Relaxed structures from a DFT study of Rh(CH2CHCHCH2)Cp adsorbed on Rh(100)

They can include metastable forms and reference structures, such as a clean host or a free molecule. Learned potentials proposed many of the starting structures, and made any amorphous part.

A slab (C9H11Rh126), relaxed in rev-vdW-DF2 with the first 75 atoms held:
146
Lattice="13.4753 0 0 0 13.4753 0 0 0 25" pbc="T T F"
Rh 0 0 6
Rh 2.695 0 6
Rh 5.39 0 6
Rh 8.085 0 6
Rh 10.78 0 6
Rh 0 2.695 6
Rh 2.695 2.695 6
Rh 5.39 2.695 6
Rh 8.085 2.695 6
Rh 10.78 2.695 6
Rh 0 5.39 6
Rh 2.695 5.39 6
Rh 5.39 5.39 6
Rh 8.085 5.39 6
Rh 10.78 5.39 6
Rh 0 8.085 6
Rh 2.695 8.085 6
Rh 5.39 8.085 6
Rh 8.085 8.085 6
Rh 10.78 8.085 6
Rh 0 10.78 6
Rh 2.695 10.78 6
Rh 5.39 10.78 6
Rh 8.085 10.78 6
Rh 10.78 10.78 6
Rh 1.348 1.348 7.906
Rh 4.043 1.348 7.906
Rh 6.738 1.348 7.906
Rh 9.433 1.348 7.906
Rh 12.128 1.348 7.906
Rh 1.348 4.043 7.906
Rh 4.043 4.043 7.906
Rh 6.738 4.043 7.906
Rh 9.433 4.043 7.906
Rh 12.128 4.043 7.906
Rh 1.348 6.738 7.906
Rh 4.043 6.738 7.906
Rh 6.738 6.738 7.906
Rh 9.433 6.738 7.906
Rh 12.128 6.738 7.906
Rh 1.348 9.433 7.906
Rh 4.043 9.433 7.906
Rh 6.738 9.433 7.906
Rh 9.433 9.433 7.906
Rh 12.128 9.433 7.906
Rh 1.348 12.128 7.906
Rh 4.043 12.128 7.906
Rh 6.738 12.128 7.906
Rh 9.433 12.128 7.906
Rh 12.128 12.128 7.906
Rh 0 0 9.811
Rh 2.695 0 9.811
Rh 5.39 0 9.811
Rh 8.085 0 9.811
Rh 10.78 0 9.811
Rh 0 2.695 9.811
Rh 2.695 2.695 9.811
Rh 5.39 2.695 9.811
Rh 8.085 2.695 9.811
Rh 10.78 2.695 9.811
Rh 0 5.39 9.811
Rh 2.695 5.39 9.811
Rh 5.39 5.39 9.811
Rh 8.085 5.39 9.811
Rh 10.78 5.39 9.811
Rh 0 8.085 9.811
Rh 2.695 8.085 9.811
Rh 5.39 8.085 9.811
Rh 8.085 8.085 9.811
Rh 10.78 8.085 9.811
Rh 0 10.78 9.811
Rh 2.695 10.78 9.811
Rh 5.39 10.78 9.811
Rh 8.085 10.78 9.811
Rh 10.78 10.78 9.811
Rh 1.347 1.339 11.745
Rh 4.042 1.349 11.726
Rh 6.74 1.348 11.726
Rh 12.127 1.321 11.743
Rh 4.043 4.044 11.722
Rh 6.737 4.045 11.726
Rh 9.426 4.043 11.728
Rh 1.348 4.055 11.734
Rh 12.129 4.055 11.73
Rh 4.043 6.74 11.726
Rh 6.735 6.737 11.726
Rh 9.427 6.741 11.719
Rh 1.342 6.755 11.74
Rh 12.134 6.751 11.733
Rh 1.343 9.435 11.731
Rh 4.045 9.432 11.721
Rh 6.734 9.433 11.723
Rh 9.43 9.438 11.718
Rh 12.136 9.429 11.726
Rh 1.343 12.137 11.738
Rh 4.048 12.132 11.722
Rh 6.738 12.129 11.727
Rh 9.439 12.14 11.741
Rh 9.437 1.335 11.751
Rh 12.132 12.138 11.771
Rh 2.711 2.703 13.55
Rh -0.001 5.408 13.547
Rh 10.769 5.41 13.54
Rh 2.712 8.087 13.545
Rh 10.754 8.089 13.533
Rh 2.716 10.78 13.544
Rh 8.074 10.773 13.55
Rh 2.718 0.001 13.555
Rh 5.39 0.002 13.559
Rh 8.064 0.001 13.558
Rh 5.389 2.697 13.555
Rh 8.068 2.7 13.551
Rh 10.79 2.704 13.568
Rh 13.466 2.706 13.568
Rh 2.698 5.392 13.551
Rh 5.388 5.391 13.554
Rh 8.086 5.393 13.553
Rh 5.394 8.088 13.555
Rh 8.078 8.085 13.554
Rh 10.714 10.743 13.554
Rh 0.074 10.762 13.556
Rh 5.39 10.782 13.554
Rh 0.038 0.029 13.741
Rh 10.758 0.006 13.746
Rh 13.464 8.117 13.745
Rh 12.129 11.693 15.397
C 11.379 2.402 15.565
C 12.861 2.406 15.563
C 10.937 1.007 15.731
C 13.31 1.012 15.726
C 13.285 7.449 15.771
C 0.28 8.796 15.846
H 1.363 8.937 15.937
C 12.124 0.193 16.023
H 0.53 6.645 15.955
H 10.948 9.229 16.032
H 10.832 3.212 16.064
H 13.404 3.217 16.066
H 12.26 7.225 16.079
H 0.795 0.799 16.203
H 9.976 0.789 16.203
C 12.979 9.897 16.439
C 11.572 9.968 16.548
H 12.128 13.043 16.968
H 0.102 10.491 17.144
H 11.11 10.418 17.431

A slab (C9H11Rh126), relaxed in rev-vdW-DF2 with the first 75 atoms held:
146
Lattice="13.4753 0 0 0 13.4753 0 0 0 25" pbc="T T F"
Rh 0 0 6
Rh 2.695 0 6
Rh 5.39 0 6
Rh 8.085 0 6
Rh 10.78 0 6
Rh 0 2.695 6
Rh 2.695 2.695 6
Rh 5.39 2.695 6
Rh 8.085 2.695 6
Rh 10.78 2.695 6
Rh 0 5.39 6
Rh 2.695 5.39 6
Rh 5.39 5.39 6
Rh 8.085 5.39 6
Rh 10.78 5.39 6
Rh 0 8.085 6
Rh 2.695 8.085 6
Rh 5.39 8.085 6
Rh 8.085 8.085 6
Rh 10.78 8.085 6
Rh 0 10.78 6
Rh 2.695 10.78 6
Rh 5.39 10.78 6
Rh 8.085 10.78 6
Rh 10.78 10.78 6
Rh 1.348 1.348 7.906
Rh 4.043 1.348 7.906
Rh 6.738 1.348 7.906
Rh 9.433 1.348 7.906
Rh 12.128 1.348 7.906
Rh 1.348 4.043 7.906
Rh 4.043 4.043 7.906
Rh 6.738 4.043 7.906
Rh 9.433 4.043 7.906
Rh 12.128 4.043 7.906
Rh 1.348 6.738 7.906
Rh 4.043 6.738 7.906
Rh 6.738 6.738 7.906
Rh 9.433 6.738 7.906
Rh 12.128 6.738 7.906
Rh 1.348 9.433 7.906
Rh 4.043 9.433 7.906
Rh 6.738 9.433 7.906
Rh 9.433 9.433 7.906
Rh 12.128 9.433 7.906
Rh 1.348 12.128 7.906
Rh 4.043 12.128 7.906
Rh 6.738 12.128 7.906
Rh 9.433 12.128 7.906
Rh 12.128 12.128 7.906
Rh 0 0 9.811
Rh 2.695 0 9.811
Rh 5.39 0 9.811
Rh 8.085 0 9.811
Rh 10.78 0 9.811
Rh 0 2.695 9.811
Rh 2.695 2.695 9.811
Rh 5.39 2.695 9.811
Rh 8.085 2.695 9.811
Rh 10.78 2.695 9.811
Rh 0 5.39 9.811
Rh 2.695 5.39 9.811
Rh 5.39 5.39 9.811
Rh 8.085 5.39 9.811
Rh 10.78 5.39 9.811
Rh 0 8.085 9.811
Rh 2.695 8.085 9.811
Rh 5.39 8.085 9.811
Rh 8.085 8.085 9.811
Rh 10.78 8.085 9.811
Rh 0 10.78 9.811
Rh 2.695 10.78 9.811
Rh 5.39 10.78 9.811
Rh 8.085 10.78 9.811
Rh 10.78 10.78 9.811
Rh 1.351 1.35 11.72
Rh 6.739 1.346 11.733
Rh 12.131 1.347 11.725
Rh 4.044 1.352 11.723
Rh 9.428 1.351 11.727
Rh 4.041 4.044 11.729
Rh 6.738 4.046 11.722
Rh 9.436 4.048 11.721
Rh 12.129 4.041 11.717
Rh 1.341 4.054 11.737
Rh 1.353 6.734 11.73
Rh 4.046 6.736 11.726
Rh 6.739 6.745 11.72
Rh 9.438 6.748 11.725
Rh 12.134 6.751 11.727
Rh 1.349 9.43 11.724
Rh 4.048 9.434 11.724
Rh 6.754 9.451 11.745
Rh 1.348 12.129 11.719
Rh 4.044 12.129 11.722
Rh 6.74 12.122 11.744
Rh 9.428 12.108 11.745
Rh 12.119 12.118 11.748
Rh 9.441 9.444 11.782
Rh 12.112 9.443 11.756
Rh 0.017 0.003 13.546
Rh 5.365 0.007 13.547
Rh 0.001 2.675 13.543
Rh 8.087 2.727 13.54
Rh 10.782 2.71 13.538
Rh 8.089 5.398 13.542
Rh 0.056 8.121 13.55
Rh 2.693 0.001 13.553
Rh 8.078 0.045 13.603
Rh 10.778 0.027 13.573
Rh 2.697 2.693 13.554
Rh 5.393 2.699 13.553
Rh 0.033 5.349 13.602
Rh 2.708 5.392 13.555
Rh 5.399 5.391 13.555
Rh 10.803 5.389 13.589
Rh 8.04 8.035 13.558
Rh 2.715 8.088 13.552
Rh 5.391 8.082 13.551
Rh 0.021 10.799 13.552
Rh 2.693 10.782 13.556
Rh 5.365 10.784 13.551
Rh 10.872 8.016 13.667
Rh 8.052 10.793 13.721
Rh 10.806 10.832 13.729
C 11.859 5.856 15.352
Rh 9.329 9.138 15.39
H 12.944 5.502 15.468
C 11.765 7.326 15.518
C 8.793 0.021 15.602
H 12.764 7.819 15.595
C 10.248 13.25 15.59
C 10.45 11.792 15.691
C 8.107 12.217 15.666
C 9.115 11.17 15.867
H 8.373 0.928 16.048
H 10.93 0.461 16.107
H 11.28 5.245 16.065
H 7.093 12.118 16.05
H 9.153 6.543 16.203
H 11.313 11.413 16.247
C 10.807 7.939 16.451
C 9.503 7.453 16.703
H 8.919 10.511 16.782
H 11.236 8.673 17.145
H 9.003 7.694 17.643

A slab (C9H11Rh126), relaxed in rev-vdW-DF2 with the first 75 atoms held:
146
Lattice="13.4753 0 0 0 13.4753 0 0 0 25" pbc="T T F"
Rh 0 0 6
Rh 2.695 0 6
Rh 5.39 0 6
Rh 8.085 0 6
Rh 10.78 0 6
Rh 0 2.695 6
Rh 2.695 2.695 6
Rh 5.39 2.695 6
Rh 8.085 2.695 6
Rh 10.78 2.695 6
Rh 0 5.39 6
Rh 2.695 5.39 6
Rh 5.39 5.39 6
Rh 8.085 5.39 6
Rh 10.78 5.39 6
Rh 0 8.085 6
Rh 2.695 8.085 6
Rh 5.39 8.085 6
Rh 8.085 8.085 6
Rh 10.78 8.085 6
Rh 0 10.78 6
Rh 2.695 10.78 6
Rh 5.39 10.78 6
Rh 8.085 10.78 6
Rh 10.78 10.78 6
Rh 1.348 1.348 7.906
Rh 4.043 1.348 7.906
Rh 6.738 1.348 7.906
Rh 9.433 1.348 7.906
Rh 12.128 1.348 7.906
Rh 1.348 4.043 7.906
Rh 4.043 4.043 7.906
Rh 6.738 4.043 7.906
Rh 9.433 4.043 7.906
Rh 12.128 4.043 7.906
Rh 1.348 6.738 7.906
Rh 4.043 6.738 7.906
Rh 6.738 6.738 7.906
Rh 9.433 6.738 7.906
Rh 12.128 6.738 7.906
Rh 1.348 9.433 7.906
Rh 4.043 9.433 7.906
Rh 6.738 9.433 7.906
Rh 9.433 9.433 7.906
Rh 12.128 9.433 7.906
Rh 1.348 12.128 7.906
Rh 4.043 12.128 7.906
Rh 6.738 12.128 7.906
Rh 9.433 12.128 7.906
Rh 12.128 12.128 7.906
Rh 0 0 9.811
Rh 2.695 0 9.811
Rh 5.39 0 9.811
Rh 8.085 0 9.811
Rh 10.78 0 9.811
Rh 0 2.695 9.811
Rh 2.695 2.695 9.811
Rh 5.39 2.695 9.811
Rh 8.085 2.695 9.811
Rh 10.78 2.695 9.811
Rh 0 5.39 9.811
Rh 2.695 5.39 9.811
Rh 5.39 5.39 9.811
Rh 8.085 5.39 9.811
Rh 10.78 5.39 9.811
Rh 0 8.085 9.811
Rh 2.695 8.085 9.811
Rh 5.39 8.085 9.811
Rh 8.085 8.085 9.811
Rh 10.78 8.085 9.811
Rh 0 10.78 9.811
Rh 2.695 10.78 9.811
Rh 5.39 10.78 9.811
Rh 8.085 10.78 9.811
Rh 10.78 10.78 9.811
Rh 9.433 1.347 11.722
Rh 12.131 1.35 11.726
Rh 4.044 1.355 11.747
Rh 6.733 1.36 11.747
Rh 1.364 4.032 11.744
Rh 9.438 4.043 11.722
Rh 12.133 4.041 11.725
Rh 1.335 6.735 11.71
Rh 4.041 6.727 11.733
Rh 6.741 6.728 11.731
Rh 9.439 6.739 11.722
Rh 12.126 6.736 11.724
Rh 1.342 9.431 11.714
Rh 4.048 9.421 11.722
Rh 6.738 9.428 11.722
Rh 9.436 9.438 11.719
Rh 12.126 9.432 11.726
Rh 1.347 12.132 11.725
Rh 4.037 12.123 11.731
Rh 6.728 12.14 11.739
Rh 9.429 12.129 11.724
Rh 12.125 12.127 11.724
Rh 1.358 1.355 11.751
Rh 4.051 4.032 11.767
Rh 6.725 4.045 11.755
Rh 8.115 5.392 13.543
Rh 2.665 8.073 13.53
Rh 8.113 8.098 13.534
Rh 2.686 10.734 13.538
Rh 5.393 10.764 13.532
Rh 13.446 13.47 13.542
Rh 8.1 0 13.553
Rh 10.775 0.002 13.554
Rh 5.443 2.697 13.645
Rh 8.111 2.697 13.551
Rh 10.783 2.696 13.556
Rh 13.467 2.697 13.553
Rh 2.653 5.406 13.566
Rh 10.79 5.389 13.554
Rh 13.469 5.393 13.552
Rh 5.388 8.139 13.598
Rh 10.786 8.085 13.552
Rh 13.472 8.083 13.552
Rh 8.087 10.783 13.552
Rh 10.778 10.782 13.553
Rh 13.473 10.776 13.551
Rh 2.641 13.394 13.65
Rh 5.392 13.434 13.623
Rh 2.719 2.672 13.718
Rh 5.431 5.466 13.691
C 5.55 6.735 15.413
H 5.509 7.898 15.44
C 4.941 1.283 15.545
Rh 3.999 4.167 15.465
C 2.611 0.803 15.647
C 3.584 1.921 15.597
C 4.773 13.316 15.639
C 3.333 13.035 15.681
H 6.54 6.484 15.82
H 1.599 0.936 16.03
H 5.799 1.759 16.024
H 2.927 12.106 16.087
H 5.5 12.669 16.139
C 4.42 6.224 16.204
H 3.52 6.847 16.235
H 3.396 2.627 16.48
H 6.482 4.406 16.506
C 5.543 4.215 17.03
C 4.564 5.222 17.211
H 5.56 3.378 17.733
H 3.826 5.152 18.015

A slab (C9H11Rh126), relaxed in rev-vdW-DF2 with the first 75 atoms held:
146
Lattice="13.4753 0 0 0 13.4753 0 0 0 25" pbc="T T F"
Rh 0 0 6
Rh 2.695 0 6
Rh 5.39 0 6
Rh 8.085 0 6
Rh 10.78 0 6
Rh 0 2.695 6
Rh 2.695 2.695 6
Rh 5.39 2.695 6
Rh 8.085 2.695 6
Rh 10.78 2.695 6
Rh 0 5.39 6
Rh 2.695 5.39 6
Rh 5.39 5.39 6
Rh 8.085 5.39 6
Rh 10.78 5.39 6
Rh 0 8.085 6
Rh 2.695 8.085 6
Rh 5.39 8.085 6
Rh 8.085 8.085 6
Rh 10.78 8.085 6
Rh 0 10.78 6
Rh 2.695 10.78 6
Rh 5.39 10.78 6
Rh 8.085 10.78 6
Rh 10.78 10.78 6
Rh 1.348 1.348 7.906
Rh 4.043 1.348 7.906
Rh 6.738 1.348 7.906
Rh 9.433 1.348 7.906
Rh 12.128 1.348 7.906
Rh 1.348 4.043 7.906
Rh 4.043 4.043 7.906
Rh 6.738 4.043 7.906
Rh 9.433 4.043 7.906
Rh 12.128 4.043 7.906
Rh 1.348 6.738 7.906
Rh 4.043 6.738 7.906
Rh 6.738 6.738 7.906
Rh 9.433 6.738 7.906
Rh 12.128 6.738 7.906
Rh 1.348 9.433 7.906
Rh 4.043 9.433 7.906
Rh 6.738 9.433 7.906
Rh 9.433 9.433 7.906
Rh 12.128 9.433 7.906
Rh 1.348 12.128 7.906
Rh 4.043 12.128 7.906
Rh 6.738 12.128 7.906
Rh 9.433 12.128 7.906
Rh 12.128 12.128 7.906
Rh 0 0 9.811
Rh 2.695 0 9.811
Rh 5.39 0 9.811
Rh 8.085 0 9.811
Rh 10.78 0 9.811
Rh 0 2.695 9.811
Rh 2.695 2.695 9.811
Rh 5.39 2.695 9.811
Rh 8.085 2.695 9.811
Rh 10.78 2.695 9.811
Rh 0 5.39 9.811
Rh 2.695 5.39 9.811
Rh 5.39 5.39 9.811
Rh 8.085 5.39 9.811
Rh 10.78 5.39 9.811
Rh 0 8.085 9.811
Rh 2.695 8.085 9.811
Rh 5.39 8.085 9.811
Rh 8.085 8.085 9.811
Rh 10.78 8.085 9.811
Rh 0 10.78 9.811
Rh 2.695 10.78 9.811
Rh 5.39 10.78 9.811
Rh 8.085 10.78 9.811
Rh 10.78 10.78 9.811
Rh 1.351 1.347 11.722
Rh 4.043 1.348 11.723
Rh 6.738 1.349 11.722
Rh 9.428 1.351 11.716
Rh 12.129 1.353 11.717
Rh 1.351 4.044 11.722
Rh 4.042 4.042 11.723
Rh 6.738 4.041 11.722
Rh 9.428 4.04 11.716
Rh 12.129 4.037 11.716
Rh 4.032 6.736 11.738
Rh 6.74 6.732 11.725
Rh 9.441 6.739 11.72
Rh 12.14 6.736 11.729
Rh 4.006 9.433 11.745
Rh 6.746 9.433 11.719
Rh 9.454 9.433 11.727
Rh 12.148 9.433 11.735
Rh 4.032 12.129 11.738
Rh 6.74 12.133 11.725
Rh 9.44 12.127 11.72
Rh 12.14 12.13 11.729
Rh 1.353 6.76 11.761
Rh 1.35 9.433 11.809
Rh 1.354 12.106 11.761
Rh 0.001 0.032 13.54
Rh 5.395 0.019 13.547
Rh 8.084 0 13.55
Rh 10.766 0.033 13.53
Rh 10.781 2.695 13.547
Rh 0.001 5.359 13.54
Rh 5.395 5.371 13.547
Rh 8.084 5.39 13.549
Rh 10.766 5.357 13.53
Rh 8.094 8.082 13.534
Rh 8.094 10.783 13.534
Rh 2.701 0.022 13.554
Rh 0 2.695 13.553
Rh 2.695 2.695 13.556
Rh 5.391 2.695 13.553
Rh 8.086 2.695 13.552
Rh 2.701 5.369 13.554
Rh 5.413 8.088 13.556
Rh 10.724 8.07 13.594
Rh 5.414 10.777 13.557
Rh 10.724 10.795 13.594
Rh 2.739 8.043 13.736
Rh 13.401 7.994 13.684
Rh 2.739 10.823 13.735
Rh 13.4 10.872 13.684
C 12.166 7.824 15.437
H 11.022 8.069 15.427
Rh 1.139 9.434 15.407
H 11.022 10.797 15.426
C 12.165 11.043 15.437
C 5.265 8.686 15.561
C 5.273 10.168 15.56
C 3.873 8.247 15.727
C 3.887 10.623 15.723
H 12.238 6.774 15.755
H 12.237 12.091 15.755
H 6.083 8.13 16.035
C 3.074 9.44 16.025
H 6.098 10.715 16.033
H 3.647 7.284 16.189
H 3.67 11.59 16.18
C 12.83 8.721 16.392
C 12.83 10.145 16.392
H 2.436 9.446 16.969
H 13.183 8.241 17.313
H 13.181 10.626 17.313
